First-principles data

When Mo1 Se4 Te4 W3 in Pmm2, no. 25 is calculated with rev-vdW-DF2, the harmonic mean of the directional hole effective masses is 1.081 m_0.
We ran DFT-PBE on Ba4 Hf1 O12 Ti2 Zr1 in Amm2, no. 38 (-2% equibiaxial strain in (100)) (remark: doubtful) and found that its harmonic mean of the directional hole effective masses is 1.299 m_0.
When Al1 Ga2 N5 Sc2 in C2/m, no. 12 (using the Sc2In2AlN5 cell parameters) is calculated with DFT-r2SCAN, the harmonic mean of the directional hole effective masses is 0.451 m_0.
When Cd1 Ga1 In1 Se4 in I-4, no. 82 is calculated with PBE+SOC, the harmonic mean of the directional hole effective masses is 0.297 m_0.
When Al2 Ga1 In1 O6 in R3, no. 146 (-1.2% equibiaxial strain in (0001)) is calculated with DFT-PBE (remark: doubtful), the harmonic mean of the directional hole effective masses is 1.796 m_0.
When Hf1 O6 Sr2 Zr1 in C2/m, no. 12 is calculated with optB88-vdW (remark: doubtful), the harmonic mean of the directional hole effective masses is 2.232 m_0.
We ran WC on Be1 Cd2 Hg1 Se4 in Pmm2, no. 25 and found that its harmonic mean of the directional hole effective masses is 0.150 m_0.
We ran PBE+D3(BJ) on Rb2Ag2SiGeO6 in C2 and found that its harmonic mean of the directional hole effective masses is 1.166 m_0.
We ran GLLB-SC on Ge3 N8 Zr3 in R3, no. 146 (+2% equibiaxial strain in (0001)) and found that its harmonic mean of the directional hole effective masses is 2.784 m_0.
We ran rev-vdW-DF2 on C1 Pb1 Se1 Ti1 in R3m, no. 160 and found that its harmonic mean of the directional hole effective masses is 1.337 m_0.
When Sn3SiC4 in P-43m is calculated with DFT-r2SCAN, the harmonic mean of the directional hole effective masses is 0.503 m_0.
When Al3 Ga1 O8 Zn2 in Cm, no. 8 (uniaxial strain ε = -3% along [001]) is calculated with DFT-PBE (remark: doubtful), the harmonic mean of the directional hole effective masses is 1.507 m_0.
When wurtzite CdSe in P63mc (+2.4% biaxial strain in the (0001) plane) is calculated with PBE+D3(BJ), the harmonic mean of the directional hole effective masses is 0.166 m_0, the total energy per atom referenced to zero strain is 7.654 meV atom⁻¹ and the average in-plane stress (σxx + σyy)/2 (tensile > 0) is 1.834 GPa. Measurements on unstrained CdSe (P63mc) find a hole mass of 0.6 m_e (density-of-states).
We ran DFT-r2SCAN on Nb1 O5 Ta1 in C2/m, no. 12 (uniaxial strain ε = -1.2% along [010]) and found that its harmonic mean of the directional hole effective masses is 1.897 m_0, its total energy per atom referenced to zero strain is 3.776 meV atom⁻¹ and its σ (uniaxial, tension positive) is -6.193 GPa.
When Hf1 Mg4 O8 Ti1 in C2/m, no. 12 is calculated with DFT-r2SCAN (remark: doubtful), the harmonic mean of the directional hole effective masses is 1.854 m_0.
We ran TPSS on Cl2 K5 P1 S4 in Amm2, no. 38 and found that its harmonic mean of the directional hole effective masses is 2.670 m_0.
We ran DFT-PBEsol on B2 N1 P1 in Cm, no. 8 (ε_biax = +1.5% in the (001) plane, all other strains zero) and found that its harmonic mean of the directional hole effective masses is 0.397 m_0, its total energy per atom referenced to zero strain is 6.397 meV atom⁻¹ and its average in-plane stress (σxx + σyy)/2 (tensile > 0) is 7.986 GPa.
We ran AM05 on HfTiO4 in Pmc21 and found that its harmonic mean of the directional hole effective masses is 2.945 m_0.
We ran DFT-PBEsol on Ga1 In1 N2 in P3m1, no. 156 and found that its harmonic mean of the directional hole effective masses is 0.140 m_0.
We ran DFT-PBE on Nb1 O10 Ta1 V2 in P4, no. 75 (remark: doubtful) and found that its harmonic mean of the directional hole effective masses is 1.652 m_0.
We ran GLLB-SC on Ge1 Li8 O6 in R-3, no. 148 (+1.6% equibiaxial strain in (0001)) (remark: doubtful) and found that its harmonic mean of the directional hole effective masses is 1.603 m_0.
When Al3 As2 B1 P2 in P3m1, no. 156 is calculated with r2SCAN+D3(BJ), the harmonic mean of the directional hole effective masses is 0.310 m_0, the shear modulus (VRH average) is 53.31 GPa, the VRH Young's modulus is 134.4 GPa, the c11 is 164.4 GPa and the c12 is 56.22 GPa.
When O6 Pb2 Si1 Ti1 in Fm-3m, no. 225 is calculated with DFT-PBE, the harmonic mean of the directional hole effective masses is 0.442 m_0.
When Cu5 Li3 O4 in C2, no. 5 is calculated with mBJ, the harmonic mean of the directional hole effective masses is 1.438 m_0.
We ran DFT-PBEsol on Pb2ZnSe3 in P3m1 and found that its harmonic mean of the directional hole effective masses is 0.537 m_0.
We ran DFT-PBEsol on CsPbI3 in I4/mcm (+3.6% uniaxial strain along [100]) and found that its harmonic mean of the directional hole effective masses is 0.187 m_0, its total energy per atom referenced to zero strain is 1.823 meV atom⁻¹ and its σ (uniaxial, tension positive) is 0.363 GPa.
We ran DFT-PBE on Li2SeO4 in Cmcm and found that its harmonic mean of the directional hole effective masses is 2.353 m_0.
We ran DFT (LDA) on a sheet of SnGeSb4Te8 and found that its harmonic mean of the directional hole effective masses is 0.334 m_0.
When tetragonal Ruddlesden-Popper Sr3Hf2O7 in I4/mmm, no. 139 is calculated with DFT-r2SCAN, the harmonic mean of the directional hole effective masses is 1.394 m_0.
We ran revPBE on Li2 O6 Sb1 Ta1 in R3, no. 146 and found that its harmonic mean of the directional hole effective masses is 2.346 m_0.
When palmierite-type Sr3V2O8 (uniaxial strain ε = -1.2% along [0001]) is calculated with vdW-DF (remark: doubtful), the harmonic mean of the directional hole effective masses is 2.232 m_0.
When Ga1 N6 Y5 in Amm2, no. 38 is calculated with DFT-PBEsol, the harmonic mean of the directional hole effective masses is 0.347 m_0.